Computed values

r²SCAN+rVV10//rev-vdW-DF2 gives surface-bound SiCl₂SiCl₃ on silicon-terminated tetragonal WSi₂(112) (remark: the same calculation in rev-vdW-DF2 missed its lab check; some starts fell apart, so it may be short-lived) a formation energy (against HCl(g), SiH4(g) and H2(g)) of -5.57 eV.
rev-vdW-DF2 on r²SCAN+rVV10 geometries predicts that one Ni atom on freestanding graphene containing a 55-77 Stone-Wales defect (remark: the same calculation in r2SCAN+rVV10 missed its lab check) has a binding energy (at its deepest site, against the free atom, positive if bound) of 1.92 eV, an energy relative to the free atom (at the transition state for passing through) of 1.16 eV, an energy relative to an adatom on the pristine sheet (at its deepest site) of -0.41 eV and an energy relative to an adatom on the pristine sheet (at the transition state for passing through) of 2.67 eV.
optB88-vdW//rev-vdW-DF2 predicts that NH₃(ads) → NH₂(ads) + H(ads) on Ru(0001) at an O precoverage of 11.8 nm⁻² (periodic surface cell of 1.02 square nanometres) (remark: the same calculation in rev-vdW-DF2 missed its lab check on clean surfaces' barriers) has an activation barrier from the adsorbed reactant of 2.02 eV, a reverse activation barrier from the separately adsorbed products of 0.59 eV and an energy of the transition state less that on the clean surface, both relative to the gas of 0.23 eV.
HSE06 on r²SCAN+rVV10 geometries predicts that an unsupported 3-cation-layer Hf₀.₅Zr₀.₅O₂ (111) slab cleaved from the monoclinic P21/c phase (Hf and Zr planes interleaved one by one, at the film's relaxed in-plane lattice constants, as-cut reference areas, both faces bare) (remark: not checked against measurements; the k-mesh can miss a band edge) has an ionisation energy (mean of both faces) of 7.92 eV, an electron affinity (mean of both faces) of 2.40 eV and a theoretical band gap (counting any surface states) of 5.52 eV.